Computed values

1. Sr₂LaFeRu₂O₉ (P3̄m1, trigonal): MACE-MPA-0 (machine-learned potential) (remark: doubtful: the cell and its end members may not have kept one structure) mixing energy relative to Sr₂LaFe₃O₉ and Sr₂LaRu₃O₉ in the P3̄m1 structure -58.47 meV per atom
2. Sr₂LaFe₂RuO₉ (P3̄m1, trigonal): HSE06 (remark: doubtful: the cell and its end members may not have kept one structure) mixing energy relative to Sr₂LaFe₃O₉ and Sr₂LaRu₃O₉ in the P3̄m1 structure -86.94 meV per atom